Simulation summary

crystal & space group & theory & result \\
\hline
PrMgSi$_2$ & I4$_1$/amd & r²SCAN & lightness (L*) 77; CIE 1976 a* coordinate -1; CIELAB yellow-blue coordinate b* 1; C* 1 \\
Ba$_6$SbS$_2$Cl$_3$ & C2/m & r2SCAN+rVV10 & free-carrier plasma frequency 2.88 eV; Fermi-surface rms average of v$_F$ 5.64 ×10⁵ m/s; ρ$_{0λ}$ product 34.4 ×10⁻¹⁶ Ω m²; ħω_p,min 2.77 eV; maximum plasma frequency 2.94 eV; ρλ product along the best axis 32.4 ×10⁻¹⁶ Ω m² \\
Sr$_3$Fe$_2$MoO$_9$ & C2/m & r2SCAN+U & crystallographic density D$_x$ 5.56 g/cm³ \\
Hf2Cu3Au & P4mm & r²SCAN & relative change in magnetic moment per unit volumetric strain, (dM/M)/(dV/V) 0.92; B 152 GPa \\
Cu$_2$CdGeSe$_2$S$_2$ & C2 & r²SCAN & r2SCAN band gap without spin-orbit coupling 0.44 eV \\
C12H10Br4 & P-1 & r2SCAN+rVV10 & elastic stiffness constant C$_{45}$ 1.1 GPa; elastic stiffness constant C$_{46}$ 0.0 GPa; elastic stiffness constant C$_{56}$ -0.1 GPa \\
Y$_2$Ni$_3$RuGa$_4$ & P$\bar{4}$m2 & r²SCAN & ⟨V$_{Bader}$⟩(Y) 15.3 Å^3; ⟨V$_{Bader}$⟩(Ni) 16.3 Å^3; ⟨V$_{Bader}$⟩(Ru) 20.1 Å^3; ⟨V$_{Bader}$⟩(Ga) 16.1 Å^3 \\
TiCr$_3$Ge$_2$C$_2$ & P3m1 & r²SCAN & G-modulus 92.7 GPa; Young's modulus E 215 GPa; Poisson's ratio σ 0.16; crystallographic density D$_x$ 6.30 g/cm³; B 104 GPa; universal anisotropic index 0.04 \\